Calculated properties

magnesium-doped wurtzite ZnS (41.7% of cation sites), stress-free, one quasi-random Zn28Mg20S48 cell / r2SCAN+rVV10 / mean Z*⊥(Zn), perpendicular to c 1.92 e / average Born effective charge of Zn along the c axis 1.99 e / mean Z*⊥(Mg), perpendicular to c 1.91 e / average Born effective charge of Mg along the c axis 2.02 e / mean Z*⊥(S), perpendicular to c -1.92 e / average Born effective charge of S along the c axis -2.00 e
sinoite (N2OSi2), substitutional vanadium impurity at the Si site, net spin 2 μB at charge -1 and 3 μB at charge -2 / HSE06 (remark: such values missed their lab check) / free-to-bound emission linewidth at 0 K (hole capture in charge state -2) 0.61 eV
In-Ga-Zn oxide (amorphous, 1:3:6 metal atomic ratio), Zn atom (with a share of the trapped electrons; neighbours O at 1.96, 2.02 and 2.03 Å; nearest metal Zn at 2.51 Å; 2.81 Å from the defect) at interstitial H (charge -1; as a hydroxyl; nearest metals Zn at 2.3 Å, Zn at 2.3 Å, Zn at 2.6 Å, Zn at 2.7 Å and In at 2.8 Å) / HSE06 on r2SCAN geometries (remark: such values missed their lab check; a learned potential made the glass; metals trap two of the electrons, and in HSE06 such forms are almost never as stable as charge +1) / ⁶⁷Zn quadrupolar coupling constant C_Q -8.2 MHz / electric field gradient asymmetry parameter 0.73
Ti (space group P63/mmc), Ar trapped at a vacancy, vacancies in equilibrium, under 1 bar of Ar, if no compound forms / r2SCAN (remark: not checked against measurements) / base-10 logarithm of the solid solubility of argon at 100 °C in atoms per matrix atom -85.0 / base-10 logarithm of the solid solubility of argon at 400 °C in atoms per matrix atom -49.4 / base-10 logarithm of the solid solubility of argon at 800 °C in atoms per matrix atom -32.8